PET-OMAD-S+D3(BJ) (machine-learned potential) run on SrPbAsI (space group Pmm2, #25) finished: lowest optical phonon at the zone centre (negative if imaginary) = -46.07 cm⁻¹
PET-OMat-S (machine-learned potential) run on La₃YFe₄O₁₂ (space group Im3̄m, #229) finished: lowest optical phonon at the zone centre (negative if imaginary) = -241.5 cm⁻¹
PBEsol+D3(BJ)-ATM run on α-quartz SiO2 (space group P3221), +3% biaxial strain in the (0001) plane finished: lowest optical phonon at the zone centre (negative if imaginary) = 113.2 cm⁻¹, mean electronic relative permittivity = 2.473, long-wavelength refractive index (mean over directions) = 1.573, birefringence (extraordinary less ordinary index) = 0.000; vs experimental value: unstrained SiO2 (quartz, P3121): refractive index = 1.54 (rounded), size of the birefringence = 0.009 (approximate value); unstrained SiO2 (α-quartz, P3121): electronic permittivity = 2.4
LDA run on spinel MgAl₂S₄ finished: lowest optical phonon at the zone centre (negative if imaginary) = 126.2 cm⁻¹
PET-OMat-S (machine-learned potential) run on InSe, two-dimensional structure finished: lowest optical phonon at the zone centre (negative if imaginary) = 31.16 cm⁻¹
PBEsol run on RbNbO₃ (space group Amm2, #38), on the lattice of KNbO3 finished: lowest optical phonon at the zone centre (negative if imaginary) = -38.03 cm⁻¹, mean electronic relative permittivity = 5.818, long-wavelength refractive index (mean over directions) = 2.412
PBE+D3(BJ) run on 3R-MoSe₂, -3% biaxial strain in the (0001) plane, other dimensions held finished: lowest optical phonon at the zone centre (negative if imaginary) = 172.2 cm⁻¹
LDA run on Mg2Cl3Br (space group P3m1) finished: lowest optical phonon at the zone centre (negative if imaginary) = 32.95 cm⁻¹